{"compound": "NH2/NH-terminated β-Si3N4(0001) with 6.0 NH2 nm⁻² and 6.0 NH nm⁻²", "system": "surface N atom (bonded to 2 H and Si, and to Hf of the adsorbate; 0.1 Å above the adsorbate-free surface's top heavy atom) beside the adsorbed product of the step N-Hf(NMe2)3* + NH3 → N-Hf(NH2)(NMe2)2* + HNMe2 (earlier: Hf(NMe2)4 binds at N-H and loses NMe2 as HNMe2), adsorbed at an areal density of 0.67/nm²", "method": "PBEsol ΔSCF on r2SCAN+rVV10 geometries", "remark": "its lab check passed, but had no case like this; the product may have lower forms", "BE(N 1s) relative to E_vac of the surface prior to adsorption (single-line experimental calibration) [eV]": 402.59, "N 1s core-level shift with respect to the substrate line [eV]": 2.04}